compound; space group; method; result
Li4Sr3Sb4; Immm; r²SCAN+rVV10; "plasma frequency 1.09 eV; rms Fermi velocity 3.53 ×10⁵ m/s; resistivity times mean free path 158 ×10⁻¹⁶ Ω m²; lowest plasma frequency 0.37 eV; highest plasma frequency 1.59 eV; resistivity times mean free path along best axis 79.7 ×10⁻¹⁶ Ω m²"
Re6CoPd; P-6m2; DFT (r2SCAN); "reflectance (450 nm) 62 %; reflectance (550 nm) 58 %; reflectance (633 nm) 56 %; reflectance (650 nm) 57 %"